Computed values

exit-channel complex of the gas-phase TiHCl<sub>3</sub> + SiH<sub>4</sub> → TiH<sub>2</sub>Cl<sub>2</sub> + SiH<sub>3</sub>Cl ligand exchange, spin-zero state
functional: ωB97M-V//ωB97X-D3(BJ)
remark: not checked against measurements
ΔH(298 K) relative to separated reactants: 65.2 kJ mol⁻¹

the reactant complex of the gas-phase protolysis SiH2I2 + HN(CH3)2 → SiH2IN(CH3)2 + HI, singlet
functional: PBE0-D3(BJ)//ωB97X-D3(BJ)
remark: not checked against measurements
ΔH(298 K) relative to separated reactants: -37.7 kJ mol⁻¹

initial complex formed between TaI<sub>5</sub> and GeH<sub>2</sub> in the gas phase en route to the insertion product Ta(GeH<sub>2</sub>I)I<sub>4</sub>, spin-zero state
functional: PBE0-D3(BJ)//ωB97X-D3(BJ)
remark: not checked against measurements
ΔH(298 K) relative to separated reactants: -144.0 kJ mol⁻¹

product complex of the gas-phase silylation Ni(CH2CHCH2)Cp + Si2Cl6 → Ni(SiCl3)Cp + SiCl3CH2CHCH2, spin-zero state
functional: r2SCAN-D4//ωB97X-D3(BJ)
remark: not checked against measurements
ΔH(298 K) relative to separated reactants: -122.6 kJ mol⁻¹

exit-channel complex of the gas-phase Ta(CH<sub>3</sub>O)<sub>5</sub> + Si<sub>2</sub>H<sub>6</sub> → TaH(CH<sub>3</sub>O)<sub>4</sub> + CH<sub>3</sub>OSiH<sub>2</sub>SiH<sub>3</sub> ligand exchange, spin-zero state
functional: PBE0-D3(BJ)//ωB97X-D3(BJ)
remark: not checked against measurements
ΔH(298 K) relative to separated reactants: -0.1 kJ mol⁻¹

pre-reaction complex of the gas-phase ligand exchange TaBr<sub>5</sub> + SiH(CH<sub>3</sub>)<sub>3</sub> → TaHBr<sub>4</sub> + SiBr(CH<sub>3</sub>)<sub>3</sub>, spin-zero state
functional: ωB97M-V//ωB97X-D3(BJ)
remark: not checked against measurements
ΔH(298 K) relative to separated reactants: -50.8 kJ mol⁻¹

the product complex of the gas-phase abstraction Ga(C2H5)3 + NH2 → Ga(CH3CH)(C2H5)2 + NH3, doublet
functional: PBE0-D3(BJ)//ωB97X-D3(BJ)
remark: not checked against measurements
ΔH(298 K) relative to separated reactants: -119.4 kJ mol⁻¹

the reactant complex of the gas-phase protolysis MoBr4 + HN(CH3)2 → Mo(N(CH3)2)Br3 + HBr, triplet
functional: ωB97M-V//ωB97X-D3(BJ)
remark: not checked against measurements
ΔH(298 K) relative to separated reactants: -115.7 kJ mol⁻¹

intermediate of the gas-phase ligand exchange NbH3Cp2 + AlCl3 → NbH3CpCl + AlCpCl2, S = 0, new bonds formed and old bonds not yet broken
functional: r2SCAN-D4//ωB97X-D3(BJ)
remark: not checked against measurements
ΔH(298 K) relative to separated reactants: 25.3 kJ mol⁻¹

exit-channel complex of the gas-phase SnH<sub>3</sub>(CH<sub>3</sub>) + AlH<sub>3</sub> → SnH<sub>4</sub> + AlH<sub>2</sub>(CH<sub>3</sub>) ligand exchange, spin-zero state
functional: r2SCAN-D4//ωB97X-D3(BJ)
remark: not checked against measurements
ΔH(298 K) relative to separated reactants: -52.6 kJ mol⁻¹

product complex of the vapor-phase ligand redistribution RhCl₃ + SiH₂I₂ → RhCl₂I + SiH₂ClI, singlet state
functional: ωB97M-V//ωB97X-D3(BJ)
remark: not checked against measurements; a ground state's spin is unsure
ΔH(298 K) relative to separated reactants: -153.5 kJ mol⁻¹

the reactant complex of the gas-phase ligand exchange MoO2F2 + Al(N(CH3)2)3 → MoO2(N(CH3)2)F + Al(N(CH3)2)2F, singlet
functional: PBE0-D3(BJ)//ωB97X-D3(BJ)
remark: not checked against measurements
ΔH(298 K) relative to separated reactants: -156.7 kJ mol⁻¹